First-principles data

With PET-OMat-S (machine-learned potential), we obtain for Cd3SnTe4 (No. 221) a cell volume per atom of 29.7 Å^3/atom.
With MACE-MPA-0 (machine-learned potential), we obtain for Li8HfO6 (R-3) (+1% uniaxial strain along [0001]) a cell volume per atom of 9.2 Å^3/atom.